Ba3TaTi2O9 in P4/mmm, No. 123, -1% biaxial strain in the (001) plane / DFT (PBEsol) / V/N: 12.8 Å³ per atom
rh-diindium trioxide, -2.4% biaxial strain in the (0001) plane / GLLB-SC / hole effective mass m_h* harmonically averaged over directions: 1.370 m_e
TlInV2O6 in R-3, No. 148, R-3 order with 100% unlike pairs / DFT (PBEsol) / E − E(R3 ordering): 9.324 meV atom⁻¹
TaNb3Si3Ge in Pm, No. 6, +2.4% uniaxial strain along [001] / DFT-LDA / electronic DOS in a window of about ±0.2 eV centered on the Fermi energy: 0.447 states/eV per atom
Cs4SnPBr3 in P-6m2, No. 187, on the lattice of Cs4SnPI3 / DFT (PBE) / average nearest-neighbor distance ⟨d_NN⟩: 3.513 Å / mean bond length between the Br site and its 6 nearest neighbours: 3.950 Å
EuCd2PSb in P3m1, No. 156 / r2SCAN meta-GGA / net magnetization: 1.39 Bohr magnetons per atom
Cs2CrOF4 in Cmcm / PBE+U / enthalpy of formation: -2.75 eV per atom
Mg4VN4 in P-43m / LAK / computed energy band gap: 0.00 eV
YScAl2N4 in Cm, No. 8 / DFT-LDA / m_e*: 0.33 m_e
CrMoN2 in P-3m1, +1.2% biaxial strain in the (0001) plane / DFT-LDA (remark: doubtful) / V/N: 8.9 Å³ per atom
Mg6LuHf in P-6m2, No. 187 / PET-OMAD-S (machine-learned potential) / lowest optical phonon frequency at Γ (imaginary shown as negative): 58.68 cm⁻¹
B2AlP2As in P3m1, No. 156, -1.2% uniaxial strain along [0001] / PBE+D3 / V/N: 15.0 Å³ per atom
Ge3Si in P-4m2, No. 115 / GFN1-xTB (tight binding) / V/N: 23.7 Å³ per atom
B1 aluminium nitride, +2% biaxial strain in the (111) plane / DFT (PBE) / E(ε) − E(0): 13.98 meV atom⁻¹ / average in-plane stress (tensile positive): 12.77 GPa
LiBiZr2S6 in Pmm2, No. 25 / DFT-LDA / V/N: 24.9 Å³ per atom
VPt3SSe7 in P3m1 / r2SCAN+D3(BJ)-ATM / net magnetization: 0.12 Bohr magnetons per atom